[AM05] BaLaBiCl8 [C2] (remark: doubtful: the cell and its end members may not have kept one structure): enthalpy of mixing ΔH_mix from the C2/m end members BaLa2Cl8 and BaBi2Cl8 = 1.364 meV per atom